DFT results

Formula, Symmetry, System, Method, Result
Bi2TeCl, R-3m, temperature: 300, scattering in proportion to the density of states in r2SCAN with spin-orbit coupling, "S (undoped, T = 300 K, τ⁻¹ ∝ DOS) -122 μV K⁻¹"
LiPmCu2As2, P-3m1, -, scattering in proportion to the density of states in r2SCAN with spin-orbit coupling, "S (undoped, T = 300 K, τ⁻¹ ∝ DOS) -5 μV K⁻¹; thermopower at 300 K for electron doping of 10²⁰ cm⁻³ in the DOS scattering model -4 μV K⁻¹; Seebeck coefficient α at 300 K for 10²⁰ cm⁻³ hole doping with relaxation time τ ∝ 1/DOS -5 μV K⁻¹"
tetragonal SrCuN, P4_2/mmc, temperature: 300, scattering in proportion to the density of states in r2SCAN with spin-orbit coupling, "S (undoped, T = 300 K, τ⁻¹ ∝ DOS) -108 μV K⁻¹"
hexagonal CaAuBi, P6_3mc, -, scattering in proportion to the density of states in r2SCAN with spin-orbit coupling, "S (undoped, T = 300 K, τ⁻¹ ∝ DOS) 14 μV K⁻¹; thermopower at 300 K for electron doping of 10²⁰ cm⁻³ in the DOS scattering model 46 μV K⁻¹; Seebeck coefficient α at 300 K for 10²⁰ cm⁻³ hole doping with relaxation time τ ∝ 1/DOS 4 μV K⁻¹"
monoclinic NaCu3Se2, C2/m, temperature: 300, scattering in proportion to the density of states in r2SCAN with spin-orbit coupling, "S (undoped, T = 300 K, τ⁻¹ ∝ DOS) -191 μV K⁻¹"